{"formula": "monoclinic RbAsH4", "sg": "C2", "xc": "GGA-PBEsol", "mean distance from the H site to its first shell of neighbours [Å]": 1.688}
{"formula": "AlB2", "sg": "P6/mmm", "case": "+1.2% shear strain between [11-20] and [1-100]", "xc": "PET-MAD-S 1.6 (machine-learned potential)", "energy relative to the unstrained cell [meV/atom]": 0.818, "shear stress [GPa]": 2.587}
{"formula": "rhombohedral Cu2Pt3Ir2", "sg": "R3m", "xc": "rMS-RPBEl", "remark": "doubtful: it includes the strain energy of another functional's geometry", "formation energy [eV per atom]": 0.04}
{"formula": "rhombohedral CaGeS2O8", "sg": "R-3m", "xc": "GGA-PBEsol", "volume [Å³ per atom]": 12.2}
{"formula": "monoclinic C2N4O4Se3", "sg": "C2/c", "xc": "r²SCAN+D3(BJ)-ATM", "volume [Å³ per atom]": 16.1}
{"formula": "orthorhombic AlPtCo5Mo", "sg": "Amm2", "xc": "MACE-MPA-0 (machine-learned potential)", "volume [Å³ per atom]": 12.2}
{"formula": "triclinic C4H6N4O3Se2", "sg": "P-1", "case": "-0.8% (100) biaxial strain", "xc": "r²SCAN+D3(BJ)", "electron effective mass [electron masses]": 2.97}
{"formula": "BaSnBi2", "sg": "Cmcm", "xc": "r²SCAN", "volume [Å³ per atom]": 35.3}
{"formula": "trigonal Mo2VSi3C6", "sg": "P3m1", "case": "+2% [1-100] uniaxial strain", "xc": "r²SCAN", "lattice constant a [Å]": 3.169, "lattice constant c [Å]": 15.91, "density [g/cm³]": 4.854, "mean distance to the nearest neighbour [Å]": 1.922, "shortest distance from Si to its first shell of neighbours [Å]": 1.894, "longest distance from Si to its first shell of neighbours [Å]": 1.927}
{"formula": "orthorhombic Ga2MnSbO8", "sg": "Cmmm", "xc": "HSE", "volume [Å³ per atom]": 10.2}
{"formula": "3R-MoS2", "sg": "R3m", "case": "under +4.5% shear between [11-20] and [0001]", "xc": "GFN1-xTB (tight binding)", "remark": "doubtful: it relaxed to a cell whose proportions differ from the given one's by over 8%", "computed band gap [eV]": 1.04}
{"formula": "monoclinic Hg6S4SeTe", "sg": "Cm", "xc": "r²SCAN", "density [g/cm³]": 7.588, "mean distance to the nearest neighbour [Å]": 2.587, "lattice constant a [Å]": 22.36, "lattice constant b [Å]": 4.296, "lattice constant c [Å]": 7.428, "β of the conventional cell [°]": 109.3}